First-principles data

CsRbCd2P2 (P-3m1), neutral Cd-on-P antisite, 24-atom cell, from the pure elements | DFT (r2SCAN) (remark: doubtful) | defect formation energy: 2.3 eV
Ba2ZrSnO6 (P4/mmm), neutral Sn self-interstitial, 30-atom cell, from the pure elements | r2SCAN+D3(BJ)-ATM (remark: doubtful: it includes the strain energy of another functional's geometry) | defect formation energy: 9.3 eV
Ba2Mg4Sn3Sb (P-4m2), neutral Sn self-interstitial, 40-atom cell, from the pure elements | r2SCAN+SOC (remark: doubtful: it includes the strain energy of another functional's geometry) | defect formation energy: 2.6 eV
Co6Ni3Cu (Amm2), neutral Ni-site vacancy (next to 8 Co, 2 Cu and 2 Ni), 30-atom cell, from the pure elements | BEEF-vdW (remark: doubtful: it includes the strain energy of another functional's geometry) | defect formation energy: 1.4 eV
CaPt3Al2 (P6/mmm), neutral Ca self-interstitial, 36-atom cell, from the pure elements | PET-MAD-S 1.6 (machine-learned potential) | defect formation energy: 0.2 eV
Sr2Zn4InAl3 (P-4m2), neutral Al interstitial, 30-atom cell, from the pure elements | BEEF-vdW (remark: doubtful: it includes the strain energy of another functional's geometry) | defect formation energy: 1.8 eV
La2PtPdP2 (P-6m2), neutral P vacancy (next to 3 Pt), 24-atom cell, from the pure elements | MACE-MPA-0 (machine-learned potential) | defect formation energy: 3.1 eV
Mn2IrAl (F-43m), neutral antisite Mn on the Ir sublattice, 32-atom cell, from the pure elements | DFT-PBEsol (remark: doubtful) | defect formation energy: 1.0 eV